Computed values

Calculations on Sn3SeTe2 [No. 164] with DFT (PBEsol) yield an E_form of -0.3 eV per atom. With RPBE, we obtain for PdGe [P63/mmc] (remark: doubtful: it relaxed to a cell whose proportions differ from the given one's by over 8%) a computed E_g of 0.0 eV. Calculations on Sn2ZrTiO6 [P4/mmm] with GLLB-SC yield a computed direct gap E_g,dir of 2.397 eV. With EAM (force field), we obtain for ordered W0.5Mo0.5 [No. 25] (uniaxial [010] strain of -2.4%) a volume per atom of 16 Å³/atom.